Relaxed structures from a DFT study of the aqueous cleavage of the In-O bond of In(OH)2(H2O)-OZn(OH)(H2O)2 (a cluster model of an oxide of In, Ga, Zn or Sn, such as IGZO or ITO) by oxalic acid; 3 further explicit waters

They can include metastable forms and fragments. Learned potentials proposed many of the starting structures.

An intermediate (2 C, 17 H, 1 In, 14 O and 1 Zn atoms, singlet), relaxed in B3LYP-D4 in a continuum of water:
35
pbc="F F F"
O -0.724 0.922 2.725
Zn 0.145 -0.844 1.833
O 1.933 0.299 1.496
O 1.034 -2.504 0.844
O -0.925 -0.501 0.142
In 0.078 0.111 -1.648
O 1.268 1.576 -0.65
O -1.551 1.839 -1.706
O 1.438 -1.517 -1.504
O 0.644 0.798 -3.676
C -0.054 0.347 -4.65
O 0.124 0.622 -5.842
C -1.224 -0.634 -4.264
O -1.36 -0.881 -3.016
O -1.931 -1.101 -5.165
O 1.094 -1.38 3.707
O -0.624 2.766 0.731
O -1.457 -2.113 2.626
H -0.222 1.241 3.491
H 2.685 -0.285 1.315
H 1.795 0.834 0.646
H 1.887 -2.764 1.223
H 1.232 -2.184 -0.11
H 1.91 2.017 -1.224
H -1.478 2.303 -0.839
H -0.699 1.663 2.062
H 1.293 -2.146 -2.226
H -1.662 0.098 0.328
H 1.653 -0.675 4.073
H 0.496 -1.632 4.429
H -2.457 1.493 -1.749
H -0.493 3.703 0.94
H 0.201 2.463 0.243
H -2.183 -2.178 1.984
H -1.866 -1.762 3.433

An intermediate (2 C, 17 H, 1 In, 14 O and 1 Zn atoms, singlet), relaxed in B3LYP-D4 in a continuum of water:
35
pbc="F F F"
O -1.077 -2.006 1.828
Zn -0.022 -1.678 -0.004
O -1.141 -3.345 -0.878
O 1.077 -1.599 -1.805
O 1.154 -0.197 0.768
In 1.409 1.735 -0.032
O -1.63 -0.464 -0.68
O 1.614 0.93 -1.998
O 3.129 2.867 -0.01
O -0.443 3.087 3.74
C -0.227 2.448 2.699
O 0.783 2.629 1.932
C -1.234 1.347 2.296
O -1.322 0.354 3.057
O -1.883 1.52 1.223
O -0.87 1.11 -2.819
O 1.343 -3.267 0.655
O -0.487 2.732 -0.682
H -1.271 -1.15 2.299
H -0.952 -4.199 -0.456
H -2.103 -3.237 -0.816
H 0.55 -1.849 -2.578
H 1.358 -0.638 -1.956
H -1.816 0.219 0.007
H 2.409 1.254 -2.446
H -1.091 1.199 -3.757
H 3.151 3.397 0.801
H -1.431 0.039 -1.504
H -1.939 -2.425 1.679
H 0.125 1.033 -2.743
H 1.122 -0.174 1.735
H 2.255 -3.112 0.36
H 1.4 -3.331 1.622
H -1.154 2.434 -0.002
H -0.787 2.334 -1.536

An intermediate (2 C, 17 H, 1 In, 14 O and 1 Zn atoms, singlet), relaxed in B3LYP-D4 in a continuum of water:
35
pbc="F F F"
O 2.507 0.447 2.255
Zn 0.784 -0.571 1.421
O 1.053 -1.849 3.156
O -0.613 0.583 2.579
O 0.712 0.749 -0.12
In -0.037 0.272 -2.068
O 0.233 -1.797 -1.629
O -0.545 0.04 -4.072
O 2.172 0.666 -2.719
O -2.339 2.35 -0.43
C -2.595 1.126 -0.423
O -2.117 0.259 -1.224
C -3.542 0.574 0.663
O -2.992 -0.194 1.514
O -4.739 0.913 0.633
O 2.039 -1.869 0.238
O -0.835 -1.842 0.815
O -0.405 2.575 -2.249
H 2.598 1.35 1.911
H 1.893 -2.335 3.151
H 0.367 -2.535 3.199
H -1.526 0.364 2.257
H -0.608 0.365 3.524
H 0.114 -2.372 -2.398
H -0.866 0.885 -4.422
H 2.417 0.188 -3.529
H 2.812 0.382 -2.045
H 1.486 -1.943 -0.602
H 2.502 0.54 3.221
H 2.858 -1.42 -0.023
H 0.332 1.588 0.174
H -0.664 -1.954 -0.158
H -1.67 -1.329 0.907
H 0.346 3.103 -1.933
H -1.132 2.691 -1.571

The products' complex (2 C, 17 H, 1 In, 14 O and 1 Zn atoms, singlet), relaxed in B3LYP-D4 in a continuum of water:
35
pbc="F F F"
O 1.493 -1.03 -0.738
Zn 2.025 0.254 0.807
O 2.788 1.472 2.429
O 0.396 -0.242 2.046
O 1.128 1.961 0.024
In -2.142 0.324 -1.199
O -1.415 1.884 0.052
O -3.25 1.339 -2.663
O -0.346 -0.156 -2.256
O -3.005 -1.69 -1.69
C -2.704 -2.672 -0.932
O -3.061 -3.846 -1.094
C -1.803 -2.326 0.307
O -1.532 -1.08 0.45
O -1.416 -3.229 1.052
O 3.124 -1.359 1.763
O 3.867 0.681 -0.258
O -4.138 0.445 0.105
H 1.182 -1.888 -0.413
H 2.94 2.399 2.184
H -1.78 2.732 -0.238
H -0.373 -0.577 1.501
H 0.058 0.517 2.545
H -4.529 1.334 0.111
H 4.178 1.597 -0.168
H 0.741 -0.669 -1.355
H -0.02 0.625 -2.725
H 1.397 2.122 -0.893
H -4.833 -0.134 -0.249
H 3.662 -1.885 1.149
H -2.688 1.463 -3.443
H 3.79 0.531 -1.215
H 3.633 1.16 2.791
H 2.538 -1.999 2.199
H 0.093 1.944 0.017

The products' complex (2 C, 17 H, 1 In, 14 O and 1 Zn atoms, singlet), relaxed in B3LYP-D4 in a continuum of water:
35
pbc="F F F"
O 2.128 -1.168 -0.759
Zn 2.023 0.053 0.759
O 3.79 0.744 1.616
O 0.499 0.8 1.956
O 1.88 1.719 -0.549
In -1.597 -0.136 -1.523
O -2.739 0.079 -3.246
O -0.635 1.733 -1.248
O 1.988 -1.628 2.163
O -2.345 -2.232 -1.339
C -1.931 -2.918 -0.345
O -2.192 -4.105 -0.123
C -1.013 -2.146 0.664
O -0.919 -0.887 0.466
O -0.439 -2.766 1.57
O -3.404 0.545 -0.213
O 0.277 -0.951 -2.414
O -0.709 3.042 1.053
H 2.147 -2.085 -0.452
H 4.317 1.335 1.053
H -2.539 0.932 -3.658
H -0.197 0.172 1.644
H 0.139 1.69 1.696
H -1.606 3.09 1.416
H 0.143 -1.823 -2.818
H 1.101 -2.059 2.055
H 2.019 -1.338 3.088
H 0.923 1.746 -0.883
H -0.803 2.605 0.158
H -3.135 0.784 0.69
H -0.798 2.293 -2.022
H 1.066 -1.065 -1.705
H 4.402 0.05 1.913
H -3.858 1.33 -0.562
H 2.016 2.567 -0.099

The products' complex (2 C, 17 H, 1 In, 14 O and 1 Zn atoms, singlet), relaxed in B3LYP-D4 in a continuum of water:
35
pbc="F F F"
O -1.297 1.545 -3.201
Zn 0.325 1.188 -1.793
O -1.004 1.791 -0.27
O 0.799 3.282 -2.095
O -0.185 -0.825 -1.71
In 0.433 -1.332 2.086
O 1.007 -2.058 0.158
O 1.353 0.573 1.888
O 1.696 -2.416 3.362
O -1.408 -0.325 1.265
C -2.477 -1.027 1.166
O -3.525 -0.658 0.63
C -2.392 -2.466 1.791
O -1.256 -2.801 2.268
O -3.407 -3.173 1.785
O -0.507 -0.529 4.136
O 1.973 1.068 -0.531
O 1.602 0.742 -3.485
H -1.352 0.89 -3.915
H -0.643 2.5 0.284
H 0.283 -1.348 -0.944
H 1.746 3.482 -2.017
H 0.532 3.635 -2.959
H 1.317 -0.033 -3.997
H 2.144 0.612 2.446
H -2.168 1.527 -2.773
H 2.323 -2.921 2.824
H 2.59 0.377 -0.813
H 1.68 1.462 -4.132
H -0.195 0.37 4.328
H 0.827 -3.008 0.097
H 1.742 0.857 0.456
H -1.204 1.033 0.349
H -0.214 -1.063 4.893
H -1.136 -0.952 -1.577
